Calculated properties

Within r²SCANh, of the electrons alone, at long wavelengths, Ba1 O9 Si3 Sn1 (P-6c2) is found to have a refractive index anisotropy (Δn) of 0.019 and a RI of 1.639. In the lab, it shows a refractive index of 1.674 (pabstite, at 589 nm, along c).
Within r²SCAN, intrinsic part, bands filled at 300 K, Sb3OTe3 (P63/m) (remark: two meshes differ by 110) is found to have a σ<sub>SH</sub> (r2SCAN, spin ∥ spin current) of 144 ħ/e S/cm.